Simulation summary

compound & symmetry & system & method & remark & ΔEf [eV] \\
\hline
La2SbTe3 & P4/nmm & V_Te^{×} (site 3 of 3), 24-atom supercell, referenced to the pure elements & LAK & doubtful: it includes the strain energy of another functional's geometry & 2.77 \\
Mg3Pd & P6_3cm & Pd_Mg^{×} (site 4 of 4), 24-atom supercell, Pd-rich conditions & r2SCAN & - & -1.09 \\
In2Ga6N7Sb & Pm & Ga_In^{×} (2-fold site), 32-atom supercell, referenced to the pure elements & PET-MAD-S 1.6 (machine-learned potential) & - & -0.12 \\
Cd3Hg3S5Te & P3m1 & Cd_Hg^{×} (site 1 of 3), 36-atom supercell, referenced to the pure elements & r2SCAN & - & -1.17 \\
LaAg2O4 & C2/c & neutral Ag-on-La antisite, 28-atom cell, from the pure elements & r2SCAN & doubtful: it includes the strain energy of another functional's geometry & 9.56 \\
ordered In0.375Ga0.625P & Pmm2 & V_P^{×} (site 4 of 6), 32-atom supercell, referenced to the pure elements & WC & doubtful: it includes the strain energy of another functional's geometry & 2.99 \\
Y5InGa2 & I4/mcm & O_i^{×}, 32-atom supercell, referenced to the pure elements & PBEsol & doubtful: it relaxed to a cell whose proportions differ from the given one's by over 8% & -6.22 \\
ordered PbS0.25Se0.5Te0.25 & R3m & Se_Te^{×}, 32-atom supercell, referenced to the pure elements & HSE06 & doubtful: it includes the strain energy of another functional's geometry & -0.25 \\
Mg4Rh2AuCu & R-3m & V_Rh^{×}, 32-atom supercell, referenced to the pure elements & PBEsol & - & 0.73 \\
SrYCr2O8 & I-4m2 & V_Cr^{×} (site 1 of 2), 36-atom supercell, referenced to the pure elements & PBEsol & - & 11.96 \\
Pt3Cu2Al10 & I4/mmm & neutral Al vacancy (next to 4 Cu), 30-atom cell, from the pure elements & PBEsol & - & 2.30 \\
CsPbI3 & Cmcm & I_Pb^{×}, 30-atom supercell, referenced to the pure elements & HSE06 & doubtful: it includes the strain energy of another functional's geometry & 4.11 \\